Compound & Case & Theory & Remark & Energy cost of deforming the sheet [eV] \\
\hline
single Re atom on suspended single-layer 1H-MoTe$_2$ with one V_Te in the top face & at the transition state for passing through & r2SCAN+rVV10 & the top is a crossing of two electronic states & 0.29 \\